Simulation summary

Compound	Space group	System	Functional	Result
RhCoP	P4/nmm, #129	-	SOGGA	average DOS within approximately ±0.2 eV of the Fermi level 0.777 states/eV per atom
SnPbGe3Si3	Pm	+2% biaxial strain in the (001) plane	r2SCAN+SOC	average DOS within approximately ±0.2 eV of the Fermi level 0.044 states/eV per atom
HfNb3	P4/mmm, #123	-	r²SCAN	average DOS within approximately ±0.2 eV of the Fermi level 1.614 states/eV per atom; mean magnitude of the group velocity on the Fermi surface 4.384 10⁵ m/s; free-carrier plasma energy averaged over all directions 7.807 eV; intraband plasma energy for polarisation parallel to the basal plane 7.672 eV; ħω_p,c 8.072 eV; directionally averaged resistivity–mean free path product 4.619 10⁻¹⁶ Ω m²
Y2PtCu	P4/mmm, #123	-	LDA	average DOS within approximately ±0.2 eV of the Fermi level 0.648 states/eV per atom; mean magnitude of the group velocity on the Fermi surface 5.768 10⁵ m/s
Rh3IrAl4	P4/mmm, #123	-	BEEF-vdW	average DOS within approximately ±0.2 eV of the Fermi level 0.326 states/eV per atom
CuAu	P-3m1, #164	on the lattice of PtAu	LDA	average DOS within approximately ±0.2 eV of the Fermi level 0.299 states/eV per atom; mean magnitude of the group velocity on the Fermi surface 10.93 10⁵ m/s
BaSrZnSi	R3m, #160	-	vdW-DF3-opt2	average DOS within approximately ±0.2 eV of the Fermi level 0.532 states/eV per atom; mean magnitude of the group velocity on the Fermi surface 2.645 10⁵ m/s
Nb3Ni	Pm-3n, #223	-	LDA	average DOS within approximately ±0.2 eV of the Fermi level 1.117 states/eV per atom